crystal; space group; system; theory; remark; result
Pd2GeSi; Pmn21; -; LDA; -; density of states within about 0.2 eV of the Fermi energy 0.260 states/eV per atom
Ge3C; R3m; at 8 GPa; GFN1-xTB (tight binding); -; electronic density of states at the Fermi level N(EF) 0.120 states/eV per atom
NaO4I; I4_1/a; -; HSE06@PBE; -; computed bandgap energy 3.98 eV
WMoSe4; -; 2D slab, uniaxial strain εxx = +0.8%, x ∥ shortest lattice vector; HSE06@PBE; -; IP 5.34 eV
Nb2SiN; P4/mmm; -; PET-OMAD-S (machine-learned potential); -; "C44 51.26 GPa; isotropic Poisson ratio (VRH) 0.318; isotropic aggregate VP 6.683 km s⁻¹; polycrystalline transverse sound velocity 3.454 km s⁻¹; Debye temperature from elastic constants 481.2 K"
TlGaTeSe; Ama2; -; r2SCAN; -; me* 0.50 m0
GeSi2; P3m1; keeping the SnSi2 lattice; PBE; -; computed bandgap energy 0.23 eV
KSn2Cl5; I4/mcm; P = 1 GPa; PBE; -; average volume per atom 27.6 Å^3/atom
Ga4AlBi5; I-4; -; PBEsol; doubtful; density of states within about 0.2 eV of the Fermi energy 0.066 states/eV per atom
NaHgSb; P6_3/mmc; -; PBE; -; bulk elastic modulus 23 GPa
SnGe; Pmma; under uniaxial strain of +0.8% in the [100] direction; PET-OMAD-S (machine-learned potential); -; average volume per atom 28.7 Å^3/atom
SnCSi2O8; P3m1; at 1.5 GPa; PBEsol; -; "length of lattice vector a 5.259 Å; lattice parameter c 8.663 Å; mass density 2.520 g/cm3; average nearest-neighbor distance ⟨dNN⟩ 1.528 Å; shortest O–neighbor distance in the first coordination shell 1.364 Å; largest O–ligand distance in the first coordination shell 1.609 Å"